Calculated properties

When the reaction H2O(g) → OH* + H* (dissociative adsorption) at the two atoms of one dimer (bare Ge and bare Ge) on bare Si(001)-2×1 surface (2.36 nm² simulation cell) is calculated with transition-state theory on HSE06-D3(BJ)//r²SCAN+rVV10 (remark: r2SCAN+rVV10 missed its lab check on barriers; the adsorbed state is at another site), the log10 of the rate coefficient in s⁻¹ for crossing the barrier out of the adsorbed state at 400 °C is 4.5, the log10 of the rate coefficient in s⁻¹ for crossing the barrier out of the adsorbed state at 600 °C is 6.4, the log10 of the rate coefficient in s⁻¹ for crossing the barrier out of the adsorbed state at 800 °C is 7.5 and the log10 of the rate coefficient in s⁻¹ for crossing the barrier out of the adsorbed state at 1000 °C is 8.4.
When the reaction O-H* + HfCl4 → O-HfCl3* + HCl at a full inhibitor layer of hexanethiol (bound by HexSH + OH* → C6H13S* + H2O; 4.2 per nm²), less one molecule per cell, on amorphous HfO2 with 6.7 OH per nm² (1.19 nm² cell) is calculated with rev-vdW-DF2//r²SCAN+rVV10 (remark: not checked against measurements; one patch of a glass that a learned potential made), the reaction energy from the separated reactants to the adsorbed products is -0.96 eV.
When gaseous GaF3 (name: gallium trifluoride) is calculated with ωB97M-V//ωB97X-D3(BJ), the Ga 4s character of the excess-electron orbital in the relaxed anion is 46 %, the F 2p character of the excess-electron orbital in the relaxed anion is 23 %, the Ga 4p character of the excess-electron orbital in the relaxed anion is 21 %, the excess-electron MO fraction outside the free atoms' occupied AO shells (optimized anion) is 9 % and the root-mean-square orbital radius r_rms of the excess electron (relaxed anion) is 1.7 Å.
When palladium monosilicide (space group Pnma, #62) (at stoichiometry) is calculated with r²SCAN + transition-state theory with r²SCAN vibrations (remark: this method missed its lab check on diffusion in compounds; a lower path may exist), the -d ln D/d(1/k_BT) at 300 °C, D being the net-transport (not tracer) diffusivity of Si along b is 1.74 eV, the base-10 logarithm of the net-transport diffusion coefficient of silicon along [010], as distinct from its tracer value, in cm²/s at 100 °C is -25.3, the base-10 logarithm of the net-transport diffusion coefficient of silicon along [010], as distinct from its tracer value, in cm²/s at 300 °C is -17.1, the base-10 logarithm of the net-transport diffusion coefficient of silicon along [010], as distinct from its tracer value, in cm²/s at 400 °C is -14.8, the pre-exponential D_0 for net mass transport of Si along [010], non-tracer is 0.02 cm²/s and the b-axis diffusion activation volume of Si for net transport, not tracer diffusion is 0.82 atomic volumes.
When the model's only Si atom bonded to three O and one Si in the Si in a stack of Si₄O₅N₂ on (001)-oriented Si is calculated with PBEsol on HSE06 geometries (remark: atoms' shifts narrowly missed their lab check; one small model of the interface; the frozen core made Si's shifts 12% too large in test molecules), the initial-state Si 2p binding-energy shift (relative to the mean line inside the Si) is 0.66 eV.
When dissociative electron ionisation of an isolated InO(OH) molecule giving neutral In(OH), O⁺ and 2 outgoing electrons is calculated with r²SCAN-D4//ωB97X-D3(BJ) (remark: not checked against measurements), the thermochemical threshold at 0 K is 16.23 eV.
We ran HSE06 on r²SCAN geometries on an In atom (bonded to 6 O; 2.66 Å from the defect) at an O vacancy holding two H (charge +2; as one H on metal and a hydroxyl; the missing O was bonded to 3 In; nearest metals In at 1.9 Å, In at 2.1 Å, In at 2.3 Å, In at 3.1 Å and Ga at 3.3 Å) in amorphous In-Ga-Zn-O (In:Ga:Zn = 2:1:1) (remark: such values missed their lab check, which had only other elements; a learned potential made the glass) and found that its C_Q(¹¹⁵In) is 284 MHz.
When an H atom (of a hydroxyl; nearest O at 1.035 and 1.46 Å; its O has Ga at 1.83 Å (which has 4 O), Zn at 2.00 Å (4 O)) at interstitial H (charge +1; as a hydroxyl; nearest metals Ga at 2.3 Å, Zn at 2.3 Å, Ga at 2.4 Å, Ga at 2.6 Å and Zn at 2.8 Å) in gallium zinc oxide (amorphous, 1 Ga per 1 Zn) is calculated with HSE06 on r²SCAN geometries (remark: such values missed their lab check, which had only other elements; a learned potential made the glass), the ²H NMR quadrupolar coupling parameter C_Q is 0.121 MHz and the quadrupolar asymmetry parameter η_Q is 0.09.
When a substrate-free ZrO₂ film 6 cation layers thick, cut parallel to the (100) plane of the antipolar Pbca crystal (top and bottom surfaces each with 1 × (3 O removed, 2 N put in their place) per 27 Å² in-plane cell, indices in the 10.1 × 5.3 × 5.1 Å basis) is calculated with PBEsol on r²SCAN+rVV10 geometries (remark: not checked against measurements), the γ_surf (mean of both faces, relative to the crystal and free NH3 and H2O at 0 K) is 4.36 J/m², the formation energy relative to bulk monoclinic P21/c and gas-phase NH₃ and H₂O at 0 K is 1255.4 meV per cation, the ΔE_bulk of the parent phase relative to the m-phase (P21/c) is 41.0 meV per cation, the energy of the substituted film plus released H₂O minus that of the bare film plus consumed NH₃, per 3 O replaced by 2 N is 4.403 eV and the absolute value of the vacuum-level discontinuity across the film is 0.00 eV.
We ran RPBE at r²SCAN's lattice on interstitial N in bixbyite indium sesquioxide (C1 geometry, q = 0) and found that its N–O bond length at the defect is 1.357 Å.
We ran r²SCAN with semicore states on an In atom (bonded to 5 O at 2.10 to 2.32 Å) in amorphous In-Ga-Zn-O (In:Ga:Zn = 2:1:2) (defect-free, melt-quenched sample 1) (remark: such values missed their lab check, which had only other elements; a learned potential made the glass) and found that its C_Q(¹¹⁵In) is 215 MHz.
We ran HSE06 hybrid DFT on O vacancy near the amorphous Al₂O₃/amorphous InGa₃Zn₂O₈ interface (distance to interface 1 = 4.9 Å, in a-InGa₃Zn₂O₈, nearest neighbors 1 × Ga, 1 × In, 1 × Zn) (remark: one site in one model) and found that its net spin moment of the cell at charge +1 is 1 Bohr magnetons, its shortest distance between neighboring atoms across the vacancy, Zn-In, charge state +1 is 3.22 Å and its Hirshfeld spin population of the most spin-polarized atom, In, charge state +1 is 0.35 Bohr magnetons.
When Zr9Pt11 (space group I4/m) (r2SCAN structure) is calculated with HSE06 hybrid DFT, the product of bulk resistivity and electron mean free path for current along a, with constant mean free path is 28.7 ×10⁻¹⁶ Ω m², the (ρ₀λ)_c, constant mean free path is 23.2 ×10⁻¹⁶ Ω m² and the ρ_0λ from the directionally averaged conductivity in the constant-mean-free-path approximation is 26.6 ×10⁻¹⁶ Ω m².
When the reaction MoO2Br2 → MoOBr2* + O* on pristine Mo(110) (1.12 nm² surface unit cell, gas-phase pressure of 10 Pa) is calculated with transition-state theory on optB88-vdW//r²SCAN+rVV10 (remark: r2SCAN+rVV10 missed its lab check on sticking probabilities; a higher saddle may lie on the way; a structure isn't fully relaxed; an unconfirmed saddle; other bonds change too; the adsorbed molecule has a nearly broken bond; the product can fall back, so it assumes a further step that takes 1 s; with estimated vibrations), the log10(r_net / s⁻¹) per site at 150 °C, competing reactions neglected is 3.7, the log10(r_net / s⁻¹) per site at 250 °C, competing reactions neglected is 3.1, the log10(r_net / s⁻¹) per site at 350 °C, competing reactions neglected is 2.6 and the log10(r_net / s⁻¹) per site at 450 °C, competing reactions neglected is 2.2.
We ran r²SCAN ΔSCF on r²SCAN+rVV10 geometries on a C atom (in C12H33HfN4; bonded to 3 H and C; C-C 1.51 Å) of reacted Hf(NEtMe)4 (turned into C12H33HfN4 (with H from the slab, on O)) on α-quartz SiO2(0001) with 9.7 geminal silanols per nm² (coverage 0.70 per nm²) (remark: its lab check passed, but had no case like this; other products may be lower) and found that its C 1s core-electron binding energy (CEBE) from the adsorbate-free substrate's vacuum level on a scale anchored to one measured line is 290.67 eV.
We ran DFT-LDA on rutile TiO2 ((111) film at +0.5% biaxial strain, space group C2/m, the ideal rutile cell's axes a ≤ b) (remark: not checked against measurements) and found that its a-axis lattice constant is 4.568 Å, its unit cell parameter b is 4.568 Å, its unit cell parameter c is 2.917 Å, its V/Z is 30.44 Å3 and its maximum lattice angle deviation from 90° is 0.3 deg.
We ran r²SCAN+rVV10 on an initially bare wurtzite ZnO(101̄0) slab with 6.0 adsorbed HCl per nm² (in-plane supercell area: 1.34 nm2) and found that its initial mean Bader charge of surface O later bonded to 1 added H is -1.24 e, its mean atoms-in-molecules (AIM) Bader charge after the modification for surface O having 1 added H in its coordination shell is -1.26 e, its average backbond length to Zn before the modification for surface O bound to 1 of the added H (intact backbonds only) is 1.885 Å and its average backbond length to Zn after the modification for surface O bound to 1 of the added H (intact backbonds only) is 2.031 Å.
We ran r2SCAN meta-GGA on an In atom (with a share of the trapped electrons; neighbours O at 2.03, 2.12 and 2.18 Å; nearest metal Ga at 2.83 Å; 3.03 Å from the defect) at interstitial H (charge -1; as a hydroxyl; nearest metals Ga at 2.6 Å, In at 2.9 Å, In at 3.0 Å, Ga at 3.8 Å and Zn at 3.8 Å) in InGaZnO₄ (amorphous, low density, 4.75 g/cm³) (remark: a learned potential made the glass; metals trap two of the electrons, and in HSE06 such forms are almost never as stable as charge +1) and found that its defect-induced increase in the s-electron population of the atom's sphere is 0.13.
We ran PBEsol ΔSCF on HSE06 geometries on an O atom (bonded to 3 Hf at 1.98 to 2.15 Å; 6.2 Å into the amorphous HfO2 from the interface) in a stack of HfO2 on Ge(001) (remark: atoms' shifts narrowly missed their lab check; one small model of the interface) and found that its O 1s XPS peak shift towards higher binding energy from the average position inside the amorphous HfO₂ is -0.03 eV, its initial-state (IS) term of the O 1s core-level shift (CLS) with the mean line inside the amorphous HfO₂ taken as zero is -0.13 eV and its screening contribution to the O 1s binding energy shift relative to the average in the amorphous HfO₂ interior is 0.10 eV.
When a single Cu adatom on the Ta_0.75Pb_0.25 top layer of Ta(110) is calculated with r²SCAN+rVV10 (remark: this method missed its lab check on metal adatoms; the added element's arrangement is assumed), the ΔE_ads from the free atom (negative = exothermic) is -3.647 eV.
When the product complex of the gas-phase silylation Al(CH3CH(CH3)O)(CH3)2 + Si2H6 → Al(SiH3)(CH3)2 + SiH3OCH(CH3)2 (multiplicity: singlet) is calculated with PBE0-D3(BJ)//ωB97X-D3(BJ) (remark: not checked against measurements), the H_rel (298 K, separated reactants as zero) is -31.5 kJ mol⁻¹.
When one NO molecule on free-standing monolayer h-BN with a four-atom hole (one N and its three neighbours) whose 6 rim atoms are replaced by O (in its physisorption well on the way out) is calculated with r²SCAN+rVV10, the center-of-mass distance from the midplane of the sheet is 2.34 Å, the COM-to-defect-center distance projected onto the sheet plane is 0.10 Å, the angle between the line from the molecule's N to its O and the normal that points away from the sheet is 175 degrees, the QTAIM charge of the molecule is -0.01 e, the shortest distance from the molecule's O to the sheet's O is 3.06 Å and the minimum molecule–sheet distance d(O_mol–B_sheet) is 3.36 Å.
We ran PBEsol + Boltzmann transport with a constant mean free path on half-Heusler MgPtSb (space group F4̄3m, #216) (cell and coordinates from the r²SCAN meta-GGA) (remark: the same calculation in r2SCAN missed its lab check) and found that its low-field ordinary Hall constant at 295 K (positive if hole-like) is 2.28 ×10⁻¹⁰ m³/C.
We ran r2SCAN meta-GGA on a Ga atom (bonded to 4 O; 2.37 Å from the defect) at an O vacancy holding two H (charge +2; as one H on metal and a hydroxyl; the missing O was bonded to 2 In, 1 Ga and 1 Zn; nearest metals In at 1.6 Å, Ga at 2.4 Å, In at 2.5 Å, Zn at 2.8 Å and In at 3.7 Å) in amorphous In-Ga-Zn-O (In:Ga:Zn = 4:1:1) (remark: not checked against measurements; a learned potential made the glass; without the cell's charged background, about 0.2 eV higher per unit of positive charge; with the core hole its sign may differ) and found that its Ga 1s binding energy shift in the initial-state approximation, relative to the Ga mean in the pristine film is 0.17 eV and its initial-state Ga 1s core-level binding energy shift relative to the same atom in the defect-free structure is 0.36 eV.
When a single gas-phase pair of neutral Co and Bi atoms (lowest-energy state found, with respect to the isolated atoms) is calculated with scalar-relativistic Hartree-Fock (remark: not checked against measurements), the V(r = 0.8 Å) is 501.4 eV and the V(r = 0.9 Å) is 314.3 eV.
We ran LAK on SrAg (space group Pnma, #62) (r²SCAN geometry, b < c < a setting) and found that its product of bulk resistivity and electron mean free path for current along a, with constant mean free path is 19.7 ×10⁻¹⁶ Ω m², its ρ₀λ product along b (constant mean free path approximation) is 17.6 ×10⁻¹⁶ Ω m², its (ρ₀λ)_c, constant mean free path is 32.4 ×10⁻¹⁶ Ω m² and its ρ_0λ from the directionally averaged conductivity in the constant-mean-free-path approximation is 21.6 ×10⁻¹⁶ Ω m².
We ran r²SCAN+rVV10 on r²SCAN geometries on Zn_i in a-SiCN:H ([H] = 39 at.%) (energetically preferred site of each cell, arithmetic mean over cells) (remark: not checked against measurements; the glass is a bond-switching model) and found that its (2+/0) CTL above the VBM is 0.76 eV.
When a Si atom (bonded to 2 O at 1.60 to 1.62 Å, 1 H at 1.65 Å and 1 Si at 2.26 Å; bonded to the added H; 0.5 Å into the amorphous SiO2 from the interface) at interstitial H (charge +1; 0.2 Å into the Si from the interface) in a stack of SiO₂/Si(001) (model 2) is calculated with PBEsol ΔSCF on HSE06 geometries (remark: atoms' shifts narrowly missed their lab check; one small model of the interface; includes a wider rearrangement of the stack; atoms move off their sites; the frozen core made Si's shifts 12% too large in test molecules), the Si 2p binding energy shift with respect to the same atom without the defect is 0.85 eV, the initial-state component of the Si 2p CLS vs. the same atom in the defect-free cell is 0.90 eV and the final-state component of the Si 2p CLS vs. the same atom in the defect-free cell is -0.05 eV.
We ran PBE0-D3(BJ)//ωB97X-D3(BJ) on the gas-phase dissociation CH2Ph → Ph + CH2 (parent molecule: benzyl radical) (remark: not checked against measurements) and found that its bond dissociation energy D_0 is 5.26 eV.
We ran HSE06 + one-dimensional multiphonon theory on a Be-for-Si substitution in 4H-carborundum (at a hexagonal (h) Si lattice site, total spin moment 1 μB in the -1 charge state and 0 μB in the -2 charge state) (remark: the carrier changes its orbital on the way; from an extrapolated curve; near or past the s-wave limit, so it only shows fast capture; such values missed their lab check badly, and real capture can be far faster) and found that its hole trapping cross-section at 300 K, direct multiphonon mechanism, trap charge -2 before capture is 9.2e-14 cm², its hole trapping cross-section at 150 K, direct multiphonon mechanism, trap charge -2 before capture is 1.6e-13 cm², its hole trapping cross-section at 450 K, direct multiphonon mechanism, trap charge -2 before capture is 7.9e-14 cm², its hole capture coefficient C_p at 300 K by direct multiphonon capture, initial charge state -2 is 8.4e-07 cm³/s and its activation energy of the hole capture cross section near 300 K for charge state -2 is -0.01 eV.
We ran LAK on r²SCAN geometries on an H atom (neighbours Zn at 1.82 Å (which has 3 O), In at 1.95 Å (4 O), In at 2.17 Å (5 O); nearest O at 2.73 and 2.76 Å) at an O vacancy holding two H (charge +1; as two H on metals; the missing O was bonded to 2 In and 2 Zn; nearest metals Zn at 1.9 Å, In at 2.1 Å, In at 2.3 Å, Zn at 3.0 Å and Zn at 3.4 Å) in indium zinc oxide (amorphous, 1 In per 2 Zn) (remark: a learned potential made the glass; this form is never the stable one in HSE06) and found that its atomic s spin population ρ_s in the PAW sphere is 0.005 electrons.
When one Ti atom replacing one Si atom 4.4 Å under the Si-terminated (112) face of MoSi₂ in its tetragonal form is calculated with r²SCAN+rVV10 on rescaled rev-vdW-DF2 geometries (remark: the same calculation in rev-vdW-DF2 missed its lab check on pure metals), the ΔE_sub (Ti from Ti(s), Si to Si(s)) is 0.58 eV.